Calculated properties

Formula; System; Theory; Result
product complex of the gas-phase reaction Hf(CH3O)(MeCp)2(CH3) + HOSiH2OSiH2OH → Hf(OSiH2OSiH2OH)(MeCp)2(CH3) + CH3OH; "singlet; path: proton relay through the neighboring OH; second reactant: a molecular model of a pair of neighbouring silanols; surface modeled: silica"; ωB97X-D3(BJ); "Hf-O distance (bond that the reaction forms) 2.02 Å; Hf-O Mayer bond order (bond that the reaction forms) 0.72; H-O distance (shorter bond that the reaction forms) 0.97 Å; H-O Mayer bond order (shorter bond that the reaction forms) 0.94; H-O distance (longer bond that the reaction forms) 0.98 Å; H-O Mayer bond order (longer bond that the reaction forms) 0.87"
the first intermediate in the aqueous cleavage of the Hf-O bond of Hf(OH)3-OHf(OH)3 (a cluster model of HfO2) by HF2⁻; "6 further explicit waters, etchant at 1 mol/L, a path on which the metal first binds the new group; at this point: with the bond whole and a new group other than water on the metal"; B3LYP-D4/C-PCM; "Hf-O distance (bond to the leaving group) 2.166 Å; Hf-F distance (new bond) 2.026 Å; angle between the new bond and the bond to the leaving group 93 degrees"
gas-phase Hf(N(CH3)2)4 + HCOOH → Hf(N(CH3)2)3(HCOO) + HN(CH3)2; -; ωB97X-D3(BJ); "Hf-O distance (new bond in the first product) 2.27 Å; Hf-O Mayer bond order (new bond in the first product) 0.97; Hirshfeld charge on the Hf in the first product 0.72 e; H-N distance (new bond in the second product) 1.01 Å; H-N Mayer bond order (new bond in the second product) 0.98"
third transition state in the aqueous cleavage of the Hf-O bond of Hf(OSiH3)2(OH)-OSiH3 (a cluster model of a silicate of Hf) by HF; "3 further explicit waters, etchant at 1 mol/L, a path on which the metal first binds the new group; at this point: Hf-O breaks"; B3LYP-D4/C-PCM; "Hf-O distance (bond to the leaving group) 2.906 Å; magnitude of the imaginary frequency 82 cm-1"
post-reaction complex of the ligand exchange Hf(CH3O)4 + AlCl3 → Hf(CH3O)3Cl + Al(CH3O)Cl2 in the gas phase; 2S+1 = 1; ωB97X-D3(BJ); "Hf-O distance (bond that the reaction breaks) 2.19 Å; Hf-O Mayer bond order (bond that the reaction breaks) 0.45; Al-Cl distance (bond that the reaction breaks) 4.72 Å; Al-Cl Mayer bond order (bond that the reaction breaks) 0.00; Hf-Cl distance (bond that the reaction forms) 2.40 Å; Hf-Cl Mayer bond order (bond that the reaction forms) 0.97"